gas-phase ion-pair formation e⁻ + Hacac → CH3C(O)CHC(CH2)OH⁺ (rearranged) + H⁻ + e⁻, parent molecule: acetylacetone (enol) by ωB97M-V//ωB97X-D3(BJ) (remark: not checked against measurements) => 0 K thermochemical threshold energy 11.51 eV